Simulation summary

compound; symmetry; case; functional; remark; E_surf [J/m²]
(11-20) Al2VTi3N2 surface; P3m1; 7.3 Å film; PET-MAD-S 1.6 (machine-learned potential); -; 2.4
ScPtSn; P63mc; (10-10) surface, 7.8 Å film; DFT (r2SCAN); -; 1.7
(11-20) SrLi4As2 surface; R-3m; 8.7 Å film; mBEEF; doubtful: it includes the strain energy of another functional's geometry; 0.8
FeCo2Ni2; R-3m; (0001) surface, 10.1 Å film; EAM (force field); -; 2.0
(010) Sn4NiPd surface; P21/c; 7.0 Å film; r²SCAN+rVV10; doubtful: it includes the strain energy of another functional's geometry; 0.8
RuRh3; P63/mmc; (10-10) surface, 9.3 Å film; DFT-LDA; doubtful: it includes the strain energy of another functional's geometry; 2.8
(100) AuCs3Ge4 surface; Pmmn; 7.1 Å film; HISS; doubtful: it includes the strain energy of another functional's geometry; 0.2
(001) RhTi3 surface; Cmcm; 17.5 Å film; DFT (r2SCAN); -; 2.2